First-principles data

| Compound | Space group | System | Theory | Remark | Result |
|---|---|---|---|---|---|
| the (11-22)[1-100] symmetric tilt grain boundary in hcp Os | - | - | PBEsol with spin–orbit coupling + Landauer transport | the same calculation in r2SCAN missed its lab check | ASR (area-specific resistance) 0.547 fΩ m²; mean probability of electron backscattering at the interface 42.0 %; ballistic Landauer conductance per unit area 0.7669 ×10¹⁵ S/m² |
| aqueous cleavage of the Si-H bond of Si(OSiH3)3-H (a cluster model of silicon's native oxide) by water (helped by HF) | - | 3 further explicit waters, etchant at 1 mol/L, associative path | PBE0-D3(BJ)/SMD//B3LYP-D4 | this method missed its lab check | free energy of the pre-reaction complex with respect to the isolated reactants at 25 °C 36.1 kJ/mol; ΔG‡(TS1) relative to separated reactants (Si–O formation + 2 H transfers, 25 °C) 97.3 kJ/mol; relative Gibbs energy of the intermediate adduct (25 °C, separated reactants taken as zero) 89.0 kJ/mol; TS2 free energy referenced to the infinitely separated reactants (Si–H bond rupture and 2-fold H transfer, 25 °C) 109.1 kJ/mol; ΔG of the product complex vs. separated reactants (25 °C) -47.4 kJ/mol |
| CHOH on the Si-terminated PtSi(011) surface (axes b < a < c) | - | - | rev-vdW-DF2 | - | Bader charge on the adsorbate (net) -0.50 e; ΔΦ_ads at an area of 1.58 nm² per adsorbate -0.14 eV; wavenumber of the stiffest harmonic adsorbate mode 3281 cm⁻¹ |
| interstitial chlorine in amorphous indium gallium zinc oxide (In:Ga:Zn = 3:1:1) | - | mean over sites, Fermi level at the conduction band minimum, against ½Cl2 | HSE06 (relaxed in HSE06) | a learned potential made the glass; not checked against measurements | energy required to form the defect in charge state -1 -0.48 eV |
| the reaction Al(CH3)Br* → AlBr* + CH3* on Al-terminated γ-TiAl(110) | - | - | optB88-vdW//rev-vdW-DF2 | this method puts whole depositions too far uphill | reaction energy with each species adsorbed separately 0.36 eV |
| wurtzite ZnO with Mg on 16.7% of the cation sites | - | (0001) film at -3% biaxial strain, one quasi-random Zn40Mg8O48 cell, single domain | DFT (PBEsol) | not checked against measurements | elastic constant C11 206 GPa; elastic constant C12 131 GPa; elastic constant C13 118 GPa; elastic constant C33 267 GPa; elastic constant C44 31 GPa |
| hydrogenated amorphous Si network (H12Si108) in which 10% of the atoms are H | - | one Ne atom, at one cell's lowest site, centred 2.27 Å from the nearest atom of the undisturbed glass, closest contact Ne to H 2.35 Å | rev-vdW-DF2 on r2SCAN+rVV10 geometries | not checked against measurements; a learned potential made the glass | dissolution energy (referenced to the free gas, negative if favorable) 0.02 eV |
| gas-phase reaction Al(N(CH3)2)2Cp → AlCp + CH3N(CH3)N(CH3)CH3 | - | - | ωB97M(2)//PBE0-D3(BJ) | not checked against measurements | ΔrH(298 K) 252.2 kJ/mol |
| Rh(CH2CHCH2)(CO)2 adsorbed on Rh(211) | - | - | optB88-vdW//rev-vdW-DF2 | the same calculation in rev-vdW-DF2 missed its lab check | adsorption energy E_ads (negative = bound) -4.17 eV; formation energy (reference phases: Rh(s), CH4(g), H2O(g), H2(g)) 3.27 eV |
| the transition state of the gas-phase reaction MoOF4 + SiH(OSiH3)3 → MoH(O)F3 + SiF(OSiH3)3 | - | singlet path; second reactant: a molecular model of a hydride; surface modeled: silica | ωB97X-V | - | Mo-F distance (breaking bond) 2.10 Å; Mayer bond order of the breaking Mo–F bond 0.35; Si-H distance (breaking bond) 1.66 Å; Mayer bond order of the breaking Si–H bond 0.40; length of the forming Mo–H bond 1.85 Å; Mayer's bond order for the nascent molybdenum-hydrogen bond 0.50 |
| bare Ru(0001) | - | reaction RuO4 → RuO3* + O* at a full inhibitor layer of 1,2,4-triazole (bound by triazole → C2H3N3*; 3.8 per nm²), less one molecule per cell,, 1.57 nm² cell | r2SCAN+rVV10 | not checked against measurements | reaction energy before product desorption, relative to the separated reactants -5.49 eV |
| C on O's site in a stack of amorphous HfO2 between Ru(0001) electrodes | - | 1.3 Å from the electrode's outer plane at interface 1, at a site bonded to 3 Hf + 1 Ru, 10.5×10¹³ per cm² | DFT (PBEsol) | one site in one model; the defect moves or rebonds away from this site; includes another atom's leaving its site | number of electrons transferred from the defect to the electrode (Bader) -0.01; Bader charge of the C atom -1.05 e |
| an isolated pair of neutral Cl and Br atoms | - | lowest electronic state found, relative to the separate atoms | scalar-relativistic r2SCAN | not checked against measurements | V(r = 0.2 Å) 11016.7 eV; V(r = 0.25 Å) 6751.7 eV; V(r = 0.3 Å) 4383.5 eV; V(r = 0.35 Å) 3006.6 eV; V(r = 0.4 Å) 2162.2 eV; V(r = 0.45 Å) 1595.5 eV |
| ZrNiSb | Pnma | r2SCAN structure, axes b < a < c | HSE06 hybrid DFT | - | ρλ along the a axis at constant λ 16.2 ×10⁻¹⁶ Ω m²; resistivity–mean free path product for transport along b, constant-λ approximation 25.1 ×10⁻¹⁶ Ω m²; ρλ along the c axis at constant λ 30.4 ×10⁻¹⁶ Ω m²; ρλ product (constant mean free path, from the direction-averaged conductivity) 22.3 ×10⁻¹⁶ Ω m² |
| amorphous In-Ga-O with In:Ga = 1:5 | - | O atom (of a hydroxyl; neighbours Ga at 1.83 Å (which has 4 O), Ga at 2.07 Å (5 O); H at 0.983 Å; 0.98 Å from the defect) at interstitial H (charge +1; as a hydroxyl; nearest metals Ga at 2.3 Å, Ga at 2.6 Å, Ga at 2.6 Å, Ga at 2.7 Å and Ga at 2.9 Å) | r2SCAN meta-GGA | such values missed their lab check; a learned potential made the glass | ¹⁷O quadrupole coupling C_Q (eQV_zz/h) 7.23 MHz; EFG tensor asymmetry 0.61 |
| O2 as a molecular interstitial in a low-density model of amorphous InGaZnO4 at 5.24 g/cm³ | - | at a site beside a void where it rests at charge 0 as a triplet O2 molecule, with O bonded to no metal, and O bonded to Zn at 2.40 Å, Fermi level at the conduction band minimum, against O2 gas | HSE06 (relaxed in HSE06) | a learned potential made the glass; not checked against measurements, and a related check on crystals missed; without dispersion; one site in one model | energy required to form the defect in charge state 0 0.18 eV; energy required to form the defect in charge state -1 -0.42 eV; energy required to form the defect in charge state -2 -0.62 eV |